Simulation summary

beta-gallium sesquioxide, In–In complex (In_Ga–In_Ga), charge 0, on the Ga site with 6 O at 1.94 to 2.07 Å, atom: O with 3 Ga at 1.85 to 1.95 Å, 3.3 Å from the defect / r2SCAN / O Bader charge q (ground state) -1.30 e / Bader charge difference Δq of O (defective minus pristine crystal) 0.00 e
monoclinic hafnium(IV) oxide [P21/c, No. 14], F–Lu complex (F_i–Lu_Hf), charge -2, atom: O with 2 Hf at 2.00 to 2.08 Å, 1 Lu at 2.22 Å, 1 F at 2.31 Å and 1 O at 2.43 Å, 2.2 Å from the defect / r2SCAN / O Bader charge q (ground state) -1.29 e / Bader charge difference Δq of O (defective minus pristine crystal) 0.01 e
am-InGaZnO4 with a surface OH concentration of 6.9 per nm², surface O atom (bonded to W of the adsorbate; accepting an H bond from O; 1.2 Å below the adsorbate-free surface's top heavy atom) beside the adsorbed product of the step O-H* + O-W(NtBu)2(NMe2)* → (O)2W(NtBu)2* + HNMe2 (earlier: W(NtBu)2(NMe2)2 binds at O-H and loses NMe2 as HNMe2), areal coverage of 0.86 per square nanometer / r²SCAN on r²SCAN+rVV10 geometries (remark: one small patch, and a learned potential made the glass; the surface is metastable, as it has a lower form; the product may have lower forms) / ground-state q_Bader(O) -1.04 e / final-state partial charge on O from Bader analysis, including the charge of the core hole -0.66 e
ZrO2(-111) (monoclinic, hydroxylated, bridging OH at 4.5 nm⁻²), O atom (bonded to H and O, and to Zr of the surface; donating an H bond to O) of intact adsorbed H2O2, areal coverage of 0.75 per square nanometer / r²SCAN on r²SCAN+rVV10 geometries (remark: at best metastable, as a reacted form is lower; a bond of the surface opens; less sure, as electrons probably drifted into a level that the hole pulls down) / final-state partial charge on O from Bader analysis, including the charge of the core hole -0.43 e / change in adsorbate Bader electron population from the ground state to the core-hole state (overestimates electron transfer) 0.30
cubic Y2O3 [Ia-3], Al on Y's site next to Ge on Y's site, charge +1, on the Y site with 6 O at 2.28 Å and the Y site with 6 O at 2.25 to 2.33 Å / r2SCAN / net Bader charge of one oxygen atom located 2.8 Å from the center of the defect, for the higher-valued of 2 kinds of site there -1.39 e / Q_Y (Bader, single atom at r = 3.0 Å from the defect centre) 2.22 e / Q_O (Bader, single atom at r = 3.4 Å from the defect centre) -1.43 e / Q_O (Bader, single atom at r = 3.5 Å from the defect centre) -1.54 e / Q_Y (Bader, single atom at r = 3.6 Å from the defect centre) 2.21 e / Q_O (Bader, single atom at r = 3.7 Å from the defect centre) -1.55 e
Ru(0001), with a full layer of H in fcc hollows, O atom (in C8H21HfO4; bonded to H, C and Hf) of reacted Hf(OEt)4 (turned into C8H21HfO4 (with H from the slab, on Ru)), coverage 0.63 per nm² / r²SCAN on r²SCAN+rVV10 geometries (remark: other products may be lower) / ground-state q_Bader(O) -1.24 e / final-state partial charge on O from Bader analysis, including the charge of the core hole -0.88 e / change in adsorbate Bader electron population from the ground state to the core-hole state (overestimates electron transfer) 0.33
α-tin(II) oxide [P4/nmm, No. 129], H–Y complex (H_i–Y_Sn), charge 0, atom: O with 3 Sn at 2.20 to 2.25 Å and 1 Y at 2.22 Å, 2.2 Å from the defect / r2SCAN / O Bader charge q (ground state) -1.35 e / Bader charge difference Δq of O (defective minus pristine crystal) -0.03 e
rhombohedral LaAlO3 [R-3c], Si on Al's site next to a vacancy of Al, charge -2, atom: O with 1 Al at 1.81 Å and 4 La at 2.40 to 2.71 Å, 2.0 Å from the defect / r2SCAN / O Bader charge q (ground state) -1.45 e / Bader charge difference Δq of O (defective minus pristine crystal) 0.10 e
clean InP(110), O atom (bonded to H and C, and to In of the surface) of intact adsorbed iPrOH, areal coverage of 0.68 per square nanometer / r²SCAN on r²SCAN+rVV10 geometries / ground-state q_Bader(O) -1.21 e / final-state partial charge on O from Bader analysis, including the charge of the core hole -0.77 e / change in adsorbate Bader electron population from the ground state to the core-hole state (overestimates electron transfer) 0.24
clean diamond C(100)(2×1), symmetric-dimer reconstruction, O atom (in CH3O; bonded to C, and to C of the surface) of reacted MeOH (split into CH3O (on C) and H (on C)), areal coverage of 0.99 per square nanometer / r²SCAN on r²SCAN+rVV10 geometries (remark: other products may be lower) / ground-state q_Bader(O) -1.14 e / final-state partial charge on O from Bader analysis, including the charge of the core hole -0.66 e / change in adsorbate Bader electron population from the ground state to the core-hole state (overestimates electron transfer) 0.31
o-phase Hf0.5Zr0.5O2 MIM stack (TiN(111) electrodes, O excess of 5.6 atoms nm⁻²), O atom (bonded to 1 Al at 1.78 Å, 1 Hf at 2.10 Å and 1 Zr at 2.22 Å; bonded to the added Al; 3.7 Å into the orthorhombic Hf0.5Zr0.5O2 from the electrode's outer plane that the polarization points away from) at Al on Zr's site (3.1 Å into the orthorhombic Hf0.5Zr0.5O2 from the electrode's outer plane that the polarization points away from) in a stack / r2SCAN (remark: one small model of the interface; the oxide has a head-to-head domain wall) / q_Bader(O) in the ground state -1.50 e / electron gain Δn at the core-hole site (bands within ~1 eV of EF) 0.00
hydroxylated bixbyite In2O3(111), with 3.4 bridging OH per nm², O atom (bonded to H and C, and to In of the surface; donating an H bond to O) of intact adsorbed HCOOH, coverage 0.56 per nm² / r²SCAN on r²SCAN+rVV10 geometries (remark: at best metastable, as a reacted form is lower) / ground-state q_Bader(O) -1.21 e / final-state partial charge on O from Bader analysis, including the charge of the core hole -0.76 e / change in adsorbate Bader electron population from the ground state to the core-hole state (overestimates electron transfer) 0.33
α-quartz SiO2(0001) with 9.7 geminal silanols per nm², surface O atom (bonded to H and Si, and to Ti of the adsorbate; donating an H bond to O; 0.1 Å above the adsorbate-free surface's top heavy atom; one of 2 alike) beside intact adsorbed TiF4, coverage 0.70 per nm² / r²SCAN on r²SCAN+rVV10 geometries / ground-state q_Bader(O) -1.47 e / final-state partial charge on O from Bader analysis, including the charge of the core hole -0.89 e / range (max − min) of O 1s shifts over like atoms in the initial-state approximation 0.15 eV
Si0.5Ge0.5(100)-(2×1), with one Cl on each dimer atom, O atom (in O3Ru; bonded to Ru, and to Si of the surface) of reacted RuO4 (split into O2Ru (on Ge and Si), O (on Ge and Si) and O (on Si)), coverage 0.82 per nm² / r²SCAN on r²SCAN+rVV10 geometries (remark: one random arrangement of the alloy; other products may be lower) / ground-state q_Bader(O) -1.29 e / final-state partial charge on O from Bader analysis, including the charge of the core hole -0.81 e / change in adsorbate Bader electron population from the ground state to the core-hole state (overestimates electron transfer) 0.44
hydroxylated wurtzite ZnO(10-10), with 3.0 terminal OH, 3.0 bridging OH and 3.0 H2O per nm², surface O atom (bonded to Zn, and to Si of the adsorbate; accepting 2 H bonds from O; 0.1 Å above the adsorbate-free surface's top heavy atom) beside the adsorbed product of the step O-H* + SiH2Cl2 → O-SiH2Cl* + HCl, coverage 0.75 per nm² / r²SCAN on r²SCAN+rVV10 geometries (remark: the product may have lower forms) / ground-state q_Bader(O) -1.50 e / final-state partial charge on O from Bader analysis, including the charge of the core hole -0.88 e
single O atom inserted into amorphous Ti47N33O20, in one cell, at the highest saddle of the easiest endless path, with nearby atoms Ti 1.93, Ti 2.00, Ti 2.08, Ti 2.15 Å away / r2SCAN (remark: a learned potential made the glass) / QTAIM charge on O -1.32 e / estimated partial volume per O atom 4.4 Å3 / ΔM on O incorporation 0.72 μB / largest displacement of any host atom (here O) 1.36 Å
hexagonal La2O3 with a bare (0001) surface, surface O atom (bonded to 4 La; 0.8 Å below the adsorbate-free surface's top heavy atom; one of 2 alike) beside reacted NF3 (split into NO (with O from the slab, on La and O) and 3 × F (on La)), areal coverage of 0.83 per square nanometer / r²SCAN on r²SCAN+rVV10 geometries (remark: other products may be lower; a little less sure, as it converged slowly) / final-state partial charge on O from Bader analysis, including the charge of the core hole -0.84 e
adsorbate-free Al(111), O atom (bonded to C and Si; O-C 1.47 Å, O-Si 1.66 Å) of intact adsorbed Si(OEt)4, areal coverage of 0.91 per square nanometer / r²SCAN on r²SCAN+rVV10 geometries (remark: the hole is probably overscreened in this small cell) / final-state partial charge on O from Bader analysis, including the charge of the core hole -0.87 e / change in adsorbate Bader electron population from the ground state to the core-hole state (overestimates electron transfer) 0.36
bare Cu2O(111), O atom (bonded to H and C; donating an H bond to O) of intact adsorbed acetic acid, coverage 0.81 per nm² / r²SCAN on r²SCAN+rVV10 geometries (remark: another termination may be more stable; the surface is metastable, as it has a lower form; includes a rearrangement of the slab) / ground-state q_Bader(O) -1.25 e
am-Ta2O5 with a surface OH concentration of 4.7 per nm², surface O atom (bonded to 2 Ta, and to Hf of the adsorbate; 2.9 Å below the adsorbate-free surface's top heavy atom) beside intact adsorbed HfCl4, areal coverage of 0.79 per square nanometer / r²SCAN on r²SCAN+rVV10 geometries (remark: one small patch, and a learned potential made the glass; the surface is metastable, as it has a lower form) / ground-state q_Bader(O) -1.25 e / final-state partial charge on O from Bader analysis, including the charge of the core hole -0.78 e
adsorbate-free Ir(111), O atom (bonded to C and Ir, and to Ir of the surface; one of 3 alike) of intact adsorbed Ir(acac)3, areal coverage of 0.63 per square nanometer / r²SCAN on r²SCAN+rVV10 geometries / ground-state q_Bader(O) -1.00 e / final-state partial charge on O from Bader analysis, including the charge of the core hole -0.67 e / change in adsorbate Bader electron population from the ground state to the core-hole state (overestimates electron transfer) 0.75 / range (max − min) of O 1s shifts over like atoms in the initial-state approximation 0.19 eV
hydroxylated anatase TiO2(001), with 4.7 terminal OH per nm², surface O atom (bonded to O and 2 Ti; 1.3 Å below the adsorbate-free surface's top heavy atom) beside reacted F2 (split into 2 × F (on Ti)), coverage 0.78 per nm² / r²SCAN on r²SCAN+rVV10 geometries (remark: the real surface's full reconstruction is left out; other products may be lower; less sure, as electrons probably drifted into a level that the hole pulls down) / final-state partial charge on O from Bader analysis, including the charge of the core hole -0.41 e
(2×1)-reconstructed Si(100) surface with each dimer atom capped by one F, O atom (bonded to 2 Si of the surface; one of 2 alike) of reacted RuO4 (split into O2Ru (on Si) and 2 × O (on Si)), areal coverage of 0.85 per square nanometer / r²SCAN on r²SCAN+rVV10 geometries (remark: other products may be lower) / ground-state q_Bader(O) -1.61 e / final-state partial charge on O from Bader analysis, including the charge of the core hole -0.93 e / change in adsorbate Bader electron population from the ground state to the core-hole state (overestimates electron transfer) 0.28 / range (max − min) of O 1s shifts over like atoms in the initial-state approximation 0.06 eV
B3 aluminium arsenide, O–C complex (O_As–C_As), charge 0, atom: O with 3 Al at 1.92 to 1.93 Å, part of the defect / r2SCAN / O Bader charge q (ground state) -1.73 e